MgCrN<sub>2</sub> (Pna2<sub>1</sub>, #33) | r2SCAN+rVV10 | formation energy from the elements: -0.9 eV per atom
ordered Rb<sub>0.75</sub>K<sub>1.25</sub>Be<sub>2</sub>O<sub>3</sub> (R3, #146) | r2SCAN+rVV10 | G-modulus: 17 GPa | tensile modulus: 47 GPa
HgAl2Te4 (I-42m) | rev-vdW-DF2 | magnetic moment: 0.0 Bohr magnetons per atom
Bi<sub>2</sub>Si<sub>2</sub>O<sub>7</sub> (P-42<sub>1</sub>m, #113), no spin | r²SCAN | atomic volume: 15 A^3/atom
TiNbSi (P-62m, #189) | r²SCAN | D<sub>calc</sub>: 5.90 g/cm^3 | energy above the convex hull of competing phases: -8 meV atom⁻¹ | cohesive energy: 5.98 eV per atom | total density of states (TDOS) at E<sub>F</sub>: 0.59 per eV per atom
NaAlSiS4 (I-4) | r²SCAN | computed band gap: 4.5 eV
LaTiOsO<sub>6</sub> (C2/m, #12) | PET-OMat, Reuss's bound at 300 K, on a structure that the potential relaxed and DFT didn't | Reuss bulk modulus at room temperature from a machine-learning interatomic potential: 149.9 GPa
Cu<sub>2</sub>Cr<sub>5</sub>Se<sub>8</sub> (P-3m1, #164) | r2SCAN+rVV10 | atomic volume: 19 A^3/atom